Calculated properties

Bi6O8S (space group R-3) by r²SCAN -> ⟨q_Bader⟩(Bi) 1.83 e, ⟨q_Bader⟩(O) -1.24 e, ⟨q_Bader⟩(S) -1.11 e
HgTlKSe2 (space group Pccm) by r²SCAN+rVV10 -> volume per atom 41.5 Å³/atom
HgSrRbBr5 (space group C2/c) by r²SCAN+rVV10 -> calculated E_g^dir 2.89 eV, calculated E_g (with SOC) 2.79 eV
Ra2SrRuO6 (space group Fm-3m) by r²SCAN -> volume per atom 16.1 Å³/atom